According to r2SCAN+U, Nb4VO12 (P1) has a shear modulus μ of 57 GPa and a modulus of elasticity of 142 GPa. At the r2SCAN+rVV10 level, GaMnMg<sub>2</sub>LaP<sub>4</sub> (P2<sub>1</sub>/c) shows a highest magnetic moment on any atom of 3.82 Bohr magnetons, a μ_0M_s of 0.00 T and a ferromagnetic stabilization energy relative to the lowest competing magnetic order of -146 meV per magnetic atom.